DFT results

HISS gives Ag2PbSTe2 (Cmc21) (on the lattice of Ag2GeSTe2) a computed Eg of 0.00 eV.
SevenNet-0 (machine-learned potential) gives TiNi₂ (Cmcm, #63) (+2% uniaxial strain along [010], other dimensions held) (remark: without LO-TO splitting) a maximum zone-center phonon frequency (no LO-TO splitting) of 267 cm-1.
optPBE-vdW predicts that Zn3Se2Te (P3m1) has a computed minimum direct band gap of 0.382 eV.
In the lab, In0.5Ga0.5P (phase not stated) shows a band gap of 1.83 eV (p-type layer in tandem cell). B1WC predicts that ordered In₀.₅Ga₀.₅P (Cmmm, #65) has a computed Eg of 1.83 eV.
SevenNet-l3i5 (machine-learned potential) predicts that Ta₃Te (Pm3̄n, #223) has a polycrystalline shear modulus in the Voigt-Reuss-Hill approximation of 67.73 GPa, an isotropic Young's modulus in the Voigt–Reuss–Hill (VRH) scheme of 181.2 GPa, a single-crystal elastic constant C11 of 289.7 GPa, a single-crystal elastic constant C12 of 134.2 GPa, a single-crystal elastic constant C44 of 61.76 GPa and a Poisson's ratio νH in the Hill approximation of 0.338.
TPSSh predicts that InAlPAs (R3m, #160) has a computed minimum direct band gap of 1.956 eV.
When unstrained Cu2ZnSiTe4 (stannite, I-42m) is measured, the band gap is 1.47 eV (300 K, direct). B3LYP gives stannite Cu₂ZnSiTe₄ (I4̄2m, #121) (+0.75% uniaxial strain along [110]) a computed Eg of 1.22 eV.
rVV10 predicts that Fe3PdP (Pm-3m) has an average DOS within approximately ±0.2 eV of the Fermi level of 1.226 states/eV per atom, a DOS spin polarization near EF of -73.03 % and a maximum local spin moment of 2.385 μ_B.
DFT (PBEsol) predicts that TaNb3Ni2 (Fmm2) (on the lattice of TaW3Ni2) has a computed Eg of 0.00 eV.
AM05 gives Li₂Sn₂BrCl₅ (P1, #1) a formation energy per atom of -1.47 eV/atom.
r2SCAN+rVV10 predicts that Ti2CdN (Cmcm) has an average DOS within approximately ±0.2 eV of the Fermi level of 0.624 states/eV per atom.
HSE06 hybrid DFT gives MgY₂O₄ (Imma, #74) a volume of 13.9 Å³/atom.